Formula; Symmetry; System; Method; Remark; Result; experimental value
AgP2VS6; -; 2D slab; DFT-r2SCAN; not the ground state; "density of states within about 0.4 eV of the Fermi level 0.226 states/eV per atom; spin polarisation near the Fermi level 60.27 %; largest spin moment on one atom 1.809 μB"; -
ScCu2Si; Cmcm; As substituting for Si, 1 in 8; DFT-r2SCAN; -; density of states within about 0.4 eV of the Fermi level 0.371 states/eV per atom; -
ZnIn2Se2S2; Cmm2, no. 35; -; vdW-DF-C09; -; "shear modulus (Hill average) 21.03 GPa; Young's modulus (Hill average) 54.53 GPa; highest zone-centre vibration of the computed cell 308.0 cm⁻¹; Poisson's ratio (Hill average) 0.297; longitudinal speed of sound in a polycrystal 3.840 km/s; transverse speed of sound in a polycrystal 2.065 km/s"; -
Mg-Rh-Pd-Ga compound Mg3RhPd2Ga3; P-62m, no. 189; Cd_Mg, 1 in 9; DFT-PBEsol; -; substitution energy 0.60 eV; -
MgTi2O4 (magnesium titanium oxide); I41/amd, no. 141; Fe_Mg, 1 in 4; HSEsol; -; "net spin moment of the cell 3.998 μB; largest spin moment on one atom 3.501 μB"; -
Rh-Co-Ni-Al compound RhCoNiAl; I-4m2, no. 119; neutral V_Ni, 32-atom cell; DFT-r2SCAN; -; "density of states within about 0.4 eV of the Fermi level 0.696 states/eV per atom; spin polarisation near the Fermi level -52.04 %; largest spin moment on one atom 1.863 μB"; -
Fe13Ge3; Pm-3m; Pd substituting for Ge, 1 in 6; DFT-PBEsol; -; substitution energy 1.36 eV; -
Ra2YMoO6 (radium yttrium molybdenum oxide); Fm-3m, no. 225; (110) slab, 6.0 Å film; HISS; -; work function 3.17 eV; -
K4BeP2 (potassium beryllium phosphide); R-3m, no. 166; -; WC; -; theoretical smallest direct gap 0.887 eV; -
K2HOBr; P21/m; (010) surface, 6.3 Å film; MACE-MPA-0 (machine-learned potential); -; surface energy 0.29 J/m²; -
zinc-blende GaSb; -; Ta_Ga, 6.25% Ta; PBE0; doubtful: differences from other cells or methods may come from unequal k-meshes, smearings or other settings; "theoretical widest gap near the Fermi level 1.411 eV; theoretical gap between filled and empty levels 1.411 eV"; undoped GaSb (cubic, F-43m): band gap = 0.7 eV (300 K)
Hf3IrAl3Si2 (hafnium iridium aluminum silicide); P-62m, no. 189; (10-10) slab, 5.7 Å film; r2SCAN+D3(BJ); -; work function 3.54 eV; -
ordered Hg0.5Zn0.5Te; I-42d, no. 122; Sb_Te, 1 in 16; PET-OMAD-S (machine-learned potential); -; substitution energy 0.92 eV; -
Au-Ag-In compound Au3Ag7In2; P3m1, no. 156; -; DFT-r2SCAN; -; "lattice constant a 3.003 Å; lattice constant c 28.20 Å"; -
Fe5Rh; P-3m1; -; MS0; -; "density of states within about 0.4 eV of the Fermi level 0.701 states/eV per atom; spin polarisation near the Fermi level 3.49 %; largest spin moment on one atom 2.778 μB"; -
orthorhombic CaTiO3; -; -; GW (G0W0 from r2SCAN); -; "theoretical widest gap near the Fermi level 4.066 eV; theoretical gap between filled and empty levels 4.066 eV"; band gap = 3.5 eV (approximate value)
Al2GeO5; Cmcm, no. 63; -; DFT-PBEsol; -; "transverse speed of sound in a polycrystal 4.889 km/s; elastic Debye temperature 754.1 K"; -
Sn2SSe3; P-1; -; SCAN+rVV10; doubtful; mean electron mass 0.36 electron masses; -
CuC4N2H4Cl2; -; neutral C_N in a sheet, 26-atom cell; WC; -; electron affinity 4.84 eV; -
MnRhCl6; C2; sheet, 1 layer; MS-PBEl; -; largest spin moment on one atom 3.791 μB; -
Rb2Ga2Se3S; P1; -; DFT-HSE06; -; volume 32.7 Å³ per atom; -
fluorite-type PtSn2; -; Sb_Sn, 1 in 16; OFR2; -; density of states within about 0.4 eV of the Fermi level 0.389 states/eV per atom; -
ordered CuNiZn2Si0.5Ge0.5; P2/m, no. 10; -; MACE-MPA-0 (machine-learned potential); -; volume 14.2 Å³ per atom; -
Ti2GaC MAX phase; -; (10-10) slab, 7.9 Å film; HSEsol; doubtful: it includes the strain energy of another functional's geometry; surface energy 2.97 J/m²; -
Ca2OCl2; P-3m1; -; HSE06+D3; -; "lattice constant a 3.697 Å; lattice constant c 9.053 Å; density 2.588 g/cm³; mean distance to the nearest neighbour 2.572 Å; mean distance from O to its 6 nearest neighbours 2.514 Å"; -
Ti2MoC2Si; P63mc, no. 186; Zr_Ti (3-fold site), 1 in 16; DFT-HSE06; -; substitution energy 0.42 eV; -
Sc-Pd-Ag compound Sc3Pd4Ag; R-3m, no. 166; Co_Pd (next to 3 Ag, 6 Pd and 5 Sc), 1 in 16; OFR2; doubtful: it includes the strain energy of another functional's geometry; substitution energy 1.46 eV; -
Ag-In compound Ag5In4; P-1, no. 2; neutral V_Ag (next to 6 Ag and 6 In), 36-atom cell, In-rich; DFT-r2SCAN; -; defect formation energy 0.33 eV; -
Co-Ag-Cu compound Co3AgCu2; Pm, no. 6; -; r2SCAN+rVV10; -; "density of states within about 0.4 eV of the Fermi level 0.659 states/eV per atom; spin polarisation near the Fermi level -58.19 %; largest spin moment on one atom 1.988 μB"; -
B7P3As2Sb2; R3m, no. 160; Bi_Sb (site 2 of 2), 1 in 8; DFT-HSE06; -; "theoretical widest gap near the Fermi level 0.657 eV; theoretical gap between filled and empty levels 0.657 eV"; -
Mg-Rh-Ga compound Mg3RhGa2; Immm, no. 71; -; PET-MAD-S 1.6 (machine-learned potential); doubtful: it relaxed to a cell whose proportions differ from the given one's by over 8%; energy of formation -0.36 eV per atom; -
Y4ZnSe3; I4/mmm; neutral Y vacancy (next to 5 Se and 1 Zn), 32-atom cell, from the pure elements; vdW-DF; doubtful: it includes the strain energy of another functional's geometry; defect formation energy 1.64 eV; -